With r2SCAN with a full core hole, we obtain for an O atom (neighbours Ga at 1.82 Å (which has 5 O), Zn at 1.90 Å (4 O), Zn at 1.94 Å (4 O)) in amorphous Ga-Zn-O with Ga:Zn = 2:1 (melt-quench model no. 3, without defects, 1 eV smearing, energy calibration from the experimental ZnO peak position) (remark: not checked against measurements; a learned potential made the glass) an O K-edge absorption intensity at the top of peak 1 of 3 (as a cross section) of 0.86 Mb, an O K-edge XANES peak height (absolute cross section, 2nd of 3 peaks) of 1.07 Mb and a maximum cross-section of the 3rd of 3 peaks in the O K-edge absorption spectrum of 0.56 Mb.